MgCu4Al (space group F-43m), on the lattice of MgCu4In by r2SCAN → mean distance to the nearest neighbour 2.609 Å, mean distance from the Al site to its 16 nearest neighbours 2.927 Å
Tl3TeBr (space group C2/m, No. 12), +3% (100) biaxial strain, out-of-plane dimension fixed by HSE06 → mean distance to the nearest neighbour 3.219 Å, shortest distance from Tl to its first shell of neighbours 3.152 Å, longest distance from Tl to its first shell of neighbours 4.180 Å
HgS (space group Fm-3m, No. 225), lattice fixed to that of PbS by r2SCAN → mean distance to the nearest neighbour 2.987 Å, mean distance from the Hg site to its 6 nearest neighbours 2.987 Å
TiO2 (space group Pa-3, No. 205), lattice fixed to that of GeO2 by r2SCAN → mean distance to the nearest neighbour 1.918 Å, mean distance from the Ti site to its 6 nearest neighbours 1.918 Å
CuNiYMg (space group F-43m, No. 216), lattice fixed to that of MgScNiCu by r2SCAN → mean distance to the nearest neighbour 2.710 Å, mean distance from the Y site to its 8 nearest neighbours 2.710 Å
graphite (C) (space group P63/mmc, No. 194), shear strain of +3.6% between the [11-20] and [0001] directions by r2SCAN+rVV10 → mean distance to the nearest neighbour 1.418 Å, shortest distance from C to its first shell of neighbours 1.418 Å, longest distance from C to its first shell of neighbours 1.418 Å
Pd3Au4 (space group I4/mmm, No. 139), lattice fixed to that of Au4Cu3 by PBEsol → mean distance to the nearest neighbour 2.656 Å, mean distance from the Pd site to its first shell of neighbours 2.771 Å
Pt3ZrS8 (space group P-3m1, No. 164), lattice fixed to that of Hf3ZrS8 by r2SCAN+D3(BJ) → mean distance to the nearest neighbour 2.437 Å, mean distance from the Pt site to its 6 nearest neighbours 2.424 Å